Simulation summary

Crystal  Symmetry  Case  Method  Remark  Result
vacuum-separated Hf0.5Zr0.5O2 (001) slab containing 6 cation planes and constructed from the non-centrosymmetric orthorhombic structure (space group Pca2_1)  -  c-axis polar, Hf and Zr planes alternating, (1×2) cell, 2 OH⁻ adsorbed at the positive polar face and 2 H⁺ at the negative polar face, 2 Sm substituted for Hf and 1 O vacancy in each 53 Å² cell, dopants in the first cation layer of the negative polar face  LDA on r2SCAN+rVV10 geometries  not checked against measurements; includes a lasting rearrangement of the host; sensitive to the arrangement of H  change in vacuum-level discontinuity on dopant incorporation (surface with positive polarization charge minus surface with negative polarization charge) -0.73 eV
shorted MIM capacitor with a wurtzite Al0.67Sc0.33N(0001) dielectric and Mo(110) electrodes  -  8 cation planes thick, ordered alloy with zigzag chains of the rarer cation, bcc Mo strained to fit the film, abrupt single-domain model, with Pt in place of the metal of the electrode's first plane at its top interface, polarized away from the top interface  LDA on r2SCAN+rVV10 geometries  not checked against measurements; an electrode reconstructed  electric field across the film thickness (negative when opposing the polarisation) -2.9 MV/cm
beta-Si3N4  P63/m  P on Si's site next to a vacancy of N, on the N site with 3 Si neighbours at a mean 1.74 Å, net spin 1 μB at charge +1 and 0 μB at charge 0  DD-r2SCAN  one charge is never the lowest (negative U); such values missed their lab check  vertical PL energy, conduction band electron captured by the defect at q = +1 3.75 eV; vertical photoionisation energy for electron release from charge state 0 5.75 eV; vertical PL energy, valence band hole captured by the defect at q = 0 1.21 eV; vertical optical transition energy for hole ionization at q = +1 3.20 eV
AlH(CH3)2* → AlH(CH3)* + CH3* on the (110) face of NiAl, Al/Ni-terminated, with 2.4 acac nm⁻² preadsorbed  -  1.64 nm² cell, acac: acetylacetonate  r2SCAN+rVV10//rev-vdW-DF2  this method puts whole depositions too far uphill; an adsorbed state may be short-lived  Δ_rE for separately adsorbed species -0.44 eV